DFT results

At the PET-MAD-S 1.6 (machine-learned potential) level, TaNb7AlGaGe2 (P1) shows a bulk modulus of 163 GPa.
At the PET-MAD-S 1.6 (machine-learned potential) level, Ag2GeTe4Zn (I-42m, #121) shows a bulk modulus of 45 GPa.
According to PET-OMat-S (machine-learned potential), ordered In0.25Ga0.25Al0.5P0.75Sb0.25 (Cm, #8) has a bulk modulus of 64 GPa.
According to PET-MAD-S 1.6 (machine-learned potential), Mg2PbSnTe4 (P2/m, #10) has a bulk modulus of 42 GPa.
According to SevenNet-0 (machine-learned potential), Cd4HgSSeTe3 (Cm) has a bulk modulus of 35 GPa.
According to DFT (PBEsol), Lu3S2Se (P-3m1, #164) has a bulk modulus of 104 GPa.
According to PET-OMAD-S+D3(BJ) (machine-learned potential), BrCl2OSb (C2/m, #12) has a bulk modulus of 24 GPa.
At the GFN1-xTB (tight binding) level, InGa2Al2P5 (Imm2) shows a bulk modulus of 71 GPa.
According to PET-MAD-S 1.6 (machine-learned potential), Cl3F5Pd2 (Cm, #8) has a bulk modulus of 44 GPa.
At the SevenNet-0 (machine-learned potential) level, Ge4Sc3Y (Cm, #8) shows a bulk modulus of 87 GPa.
According to DFT (PBEsol), PSeTa (Immm, #71) has a bulk modulus of 145 GPa.
At the DFT (PBEsol) level, AlIn6N7 (R3m, #160) shows a bulk modulus of 142 GPa.
At the DFT (PBEsol) level, CuSn4 (Ccce, #68) shows a bulk modulus of 61 GPa.
At the PET-OMat-S (machine-learned potential) level, BaMgPdSr (R3m, #160) shows a bulk modulus of 24 GPa.
According to SevenNet-l3i5 (machine-learned potential), MoRuTaW (P4mm, #99) has a bulk modulus of 265 GPa.
At the HISS level, Al3La2Si (Pmm2, #25) shows a bulk modulus of 76 GPa.
At the DFT (PBEsol) level, CGe3Si3Sn (Amm2, #38) shows a bulk modulus of 76 GPa.
At the SevenNet-l3i5 (machine-learned potential) level, ordered Mg0.5Zn3.5SO3 (P3m1, #156) shows a bulk modulus of 103 GPa.
According to DFT (PBEsol), Cu6NSi2 (Fm-3m, #225) has a bulk modulus of 156 GPa.
According to HSE06+D3(BJ), ordered In0.5Ga0.5Te0.25Se0.5S0.25 (Cm, #8) has a bulk modulus of 32 GPa.
According to SevenNet-l3i5 (machine-learned potential), BaO8PdV2 (P-3, #147) has a bulk modulus of 29 GPa.
At the DFT (PBEsol) level, CuGaLaPd (R3m, #160) shows a bulk modulus of 83 GPa.
According to DFT (PBEsol), BaHN (I4mm, #107) has a bulk modulus of 51 GPa.
According to DFT (PBEsol), Al8Nb2Ni (P4/mmm, #123) has a bulk modulus of 128 GPa.
At the DFT (PBEsol) level, BaMgSe2 (P63/mmc) shows a bulk modulus of 49 GPa.
At the DFT (r2SCAN) level, ordered CaMg2Te0.5S2.5 (C2/m, #12) shows a bulk modulus of 66 GPa.
At the SevenNet-l3i5 (machine-learned potential) level, Ag2Ga3LiO6 (C2/m, #12) shows a bulk modulus of 126 GPa.
According to SevenNet-l3i5 (machine-learned potential), CuRhTaZn (I-4m2, #119) has a bulk modulus of 181 GPa.
At the DFT (PBEsol) level, CsI6InSr (P312, #149) shows a bulk modulus of 8 GPa.
At the DFT (PBEsol) level, V2PtGa (P4/mmm) shows a bulk modulus of 212 GPa.
At the HSE06+D3(BJ) level, Hf2ZrS2Se4 (C2/m) shows a bulk modulus of 43 GPa.
At the MACE-MPA-0 (machine-learned potential) level, AuNi5 (P4/mmm, #123) shows a bulk modulus of 189 GPa.